DFT results

According to PBEsol on HSE06 geometries, a defect pair of a carbon atom occupying an oxygen lattice site and a nitrogen atom occupying an oxygen lattice site (CO–NO) in corundum (aluminium oxide) (charge +2, spin 1/2, about C1 symmetry, nucleus: Al with 5 O at 1.82 to 2.01 Å and 1 N at 2.25 Å, 3.17 Å from the atom with the most spin) (remark: the isotropic part lacks core polarization) has an isotropic component of the aluminum-27 hyperfine interaction of 20.4 MHz and a ²⁷Al dipolar hyperfine coupling b (A∥ = a_iso + 2b) of 2.64 MHz.
At the PBEsol on HSE06 geometries level, C on Al's site in wurtzite AlN in P63mc (charge +2, spin 1/2, about Cs symmetry, nucleus: Al with 4 N at 1.87 to 1.90 Å, 1.9 Å from the atom with the most spin) (remark: the isotropic part lacks core polarization) shows an isotropic component of the aluminum-27 hyperfine interaction of -21.9 MHz and a ²⁷Al dipolar hyperfine coupling b (A∥ = a_iso + 2b) of 1.22 MHz.